First-principles data

| Compound | Symmetry | System | Theory | Remark | Result |
|---|---|---|---|---|---|
| clean (111) surface of copper | - | tetrakis(dimethylamido)hafnium adsorbed on a full inhibitor layer of methanesulfonic acid (bound by MeSO3H → CH3SO3* + ½ H2; 5.4 per nm²), surface cell area 1.48 nm² | r2SCAN+rVV10 | the reference layer relaxed to a lower form | shortest intermolecular H···H contact (molecule to inhibitor) 2.16 Å; precursor Hf height above the top non-hydrogen atom of the undisturbed layer 3.9 Å; net Bader charge of the adsorbed molecule 0.02 e |
| free-standing rock-salt (Fm-3m) MgO(100) slab with 8 cation layers | - | 2×2 supercell, 2 × (NH substituted for O) per 35 Å² cell on each surface | r2SCAN+rVV10 | not checked against measurements; sensitive to the arrangement of H | absolute value of the vacuum-level discontinuity across the film 0.00 eV; ionization potential change ΔI compared with the bare slab (bulk valence band top to vacuum level, both faces averaged) -0.26 eV |
| amorphous InGaZnO4 | - | In atom (bonded to 6 O; 3.62 Å from the defect) at an O vacancy (charge +2; the missing O was bonded to 2 Ga and 1 Zn; nearest metals Zn at 1.9 Å, Ga at 2.1 Å, Ga at 2.7 Å, In at 3.6 Å and Ga at 3.8 Å) | r²SCAN | not checked against measurements; a learned potential made the glass; includes a lasting rearrangement of the glass; without the cell's charged background, about 0.2 eV higher per unit of positive charge; with the core hole its sign may differ | initial-state ΔBE(In 1s) vs. the In mean in the defect-free film -0.12 eV; initial-state In 1s core-level shift (CLS) from the same atom's binding energy in the pristine structure 0.06 eV |
| amorphous Al2O3 surface with OH at an areal density of 7.2 nm⁻² | - | O atom (bonded to C, and to Al of the surface) of intact adsorbed benzaldehyde, coverage 0.90 × 10¹⁴ cm⁻² | r2SCAN ΔSCF on r2SCAN+rVV10 geometries | not checked against measurements; one small patch, and a learned potential made the glass; the surface is metastable, as it has a lower form; less sure, as electrons probably drifted into a level that the hole pulls down | core-level O 1s binding-energy shift (relative to O bonded to C in gaseous benzaldehyde) 0.58 eV; final-state (screening) part of the O 1s shift (relative to O bonded to C in gaseous benzaldehyde) -0.97 eV |
| single vacancy at the (100) surface of face-centered cubic rhodium | - | unreconstructed | RPBE | the same calculation in r2SCAN missed its lab check on pure metals' adatoms | barrier height for migration 0.99 eV; activation energy of diffusion, formation plus migration 1.55 eV |
| α-cristobalite SiO2(101) with 4.9 single silanols per nm² | - | surface O atom (bonded to Si, and to Si of the adsorbate; level with the adsorbate-free surface's top heavy atom) beside the adsorbed product of the step O-H* + SiMe3(NEt2) → O-SiMe2(NEt2)* + CH4, coverage 0.61 per nm² | r2SCAN ΔSCF on r2SCAN+rVV10 geometries | its lab check passed, but had no case like this; the product may have lower forms | EB(O 1s) (adsorbate-free surface E_vac = 0, calibrated to one experimental line) 537.59 eV; XPS chemical shift of O 1s from the substrate component -0.38 eV; initial-state O 1s chemical shift referenced to the substrate signal -0.28 eV; O 1s final-state shift vs. the substrate line -0.10 eV |
| NH2/NH-terminated amorphous Si3N4 (4.3 and 4.3 groups/nm², respectively) following the adsorption step Mo(cht)(CO)3 → Mo(cht)(CO)2* + CO | - | reaction Mo(cht)(CO)2* + H2 → MoH(CO)2(cht·H)*, surface cell area 1.16 nm² | rev-vdW-DF2//r2SCAN+rVV10 | not checked against measurements; a lower path may exist; its edge-sharing tetrahedra may be unusually reactive; one patch of a glass that a learned potential made; the slab has a lower form | ΔE‡ (from the adsorbed state) 1.20 eV; transition-state energy relative to the separated reactants 1.12 eV |
| NiF2(110) surface | - | reaction Ni(acac)* + F* + Hacac(g) → Ni(acac)2* + HF(g) at a top Ni atom (originally bonded to 5 F), 1.20 nm² supercell | r2SCAN+rVV10 | not checked against measurements; crowded by its periodic images | ΔE_rxn for the ligand-uptake step 0.32 eV |
| a-HfO2 slab with 6.7 surface OH per nm² | - | bis(ethylcyclopentadienyl)ruthenium adsorbed on a full inhibitor layer of (dimethylamino)trimethylsilane (bound by SiMe3(NMe2) + H* → SiC3H9* + C2H7N; 2.5 per nm²), surface cell area 1.19 nm² | transition-state theory on r2SCAN+rVV10 | not checked against measurements; one patch of a glass that a learned potential made; with estimated vibrations | Arrhenius desorption activation energy of the intact molecule at 250 °C 0.78 eV; log10 of the prefactor of molecular desorption in s⁻¹ at 250 °C 18.2; log10 of the first-order rate constant for molecular desorption in s⁻¹ at 150 °C 8.9; log10 of the first-order rate constant for molecular desorption in s⁻¹ at 250 °C 10.7; log10 of the first-order rate constant for molecular desorption in s⁻¹ at 350 °C 11.9 |
| As-doped 4H-SiC (P6₃mc, 1.3×10²¹ cm⁻³, 2.78% of Si sites substituted) | - | uncharged dopants in a regular array, each on a quasi-cubic site next to 4 carbon atoms, r2SCAN lattice as before doping, 3m symmetry at the dopant, SOC ignored | LAK on r2SCAN geometries | not checked against measurements; another form is close in energy, and other methods may prefer it | change in VBM energy due to doping, with the host atom cores as reference -0.042 eV; spectral weight retained by the valence band edge 99 %; VBM weight on As 0.4 %; CBM energy of the doped crystal relative to the pristine CBM, after alignment at the host cores -0.095 eV; fraction of spectral weight preserved at the conduction band edge 99 %; As share of the CB edge 3.9 % |
| ZrO2 (polar orthorhombic Pca2₁) doped with Sr on 3.12% of the cation sublattice and charge-balanced by vacancies on 1.56% of O sites | - | (001)-oriented film at 0% epitaxial strain, biaxial, one Zr31SrO63 special quasirandom structure, uniform switching through the t-phase | r2SCAN+rVV10 | - | transition-state volume per cation 34.23 Å3; theoretical electronic band gap (at the transition state) 4.21 eV |
| Ru | P63/mmc, hexagonal | O atoms randomly occupying interstitial sites, N_defects/N_sites = 12.0/100, static ions, directional average | LDA + Kubo-Greenwood on PBEsol geometries | not checked against measurements | residual electrical resistivity 76.3 μΩ-cm; ρ_res/c (c = defect concentration) 6.4 μΩ cm per % of sites |